Compound, Symmetry, System, Theory, Remark, Work function Φ [eV]
orthorhombic BaCaSi, Pnma, "(010) face, 5.0 Å thick film", r2SCAN+D3(BJ)-ATM, -, 1.96
trigonal HfZrTaS6, P312, "atomically thin sheet, layer count 1", rev-vdW-DF2, -, 5.43
CN, -, "film with its surfaces parallel to the (010) planes, about 11 Å thick, with germanium in place of the outermost carbon", HISS, doubtful: this k-mesh is coarse for a metal, 5.03
trigonal Y3PtZn2, P-3m1, "(11-20) face, 9.8 Å thick film", r²SCAN, -, 3.50
Au2Ag3, -, "film with its surfaces parallel to the (0001) planes, ~12 Å slab cut parallel to {111} of the cubic parent structure, with Pd occupying the outermost Ag sites", HSE, doubtful, 5.19
monoclinic Zr2CoGa, P21/m, "(110) face, 9.1 Å thick film", r2SCAN+rVV10, -, 4.62
tetragonal SrZn2GeSi, I4mm, "(100) face, 4.3 Å thick film", HSE, -, 3.30
trigonal BaYZn2Ge2, P-3m1, "(11-20) face, 4.2 Å thick film", HSE, -, 3.16
GeRhTe3, -, "neutral Rh-on-Te antisite in a sheet, 30-atom cell", vdW-DF-C09, "doubtful: a missing or small moment may come from starting with too little spin, or none", 4.95
rhombohedral Sc2InSe, R-3m, "(11-20) face, 5.4 Å thick film", GGA-PBEsol, -, 3.36
tetragonal WIr5Al4, P4/mmm, "(110) face, 6.2 Å thick film", GGA-PBEsol, -, 5.02
tetragonal SrAg3Ga, I4mm, "(100) face, 9.4 Å thick film", r2SCAN+SOC, -, 3.59
RuNiCuAl2, I4mm, "(100) surface, 5.9 Å film", r²SCAN, -, 4.11
ZrWMoS6, -, "neutral S-site vacancy (next to 1 Mo and 2 Zr) in a sheet, supercell of 27 atoms", mBEEF, doubtful, 5.93
Ti2SnN, -, "film with its surfaces parallel to the (11-20) planes, ca. 8 Å thick, in the ordered crystal's own setting, outermost Sn sites occupied by Ge", r²SCAN, doubtful, 3.59
tetragonal CoPtCu2, I-4m2, "(100) face, 3.7 Å thick film", r²SCAN, -, 4.83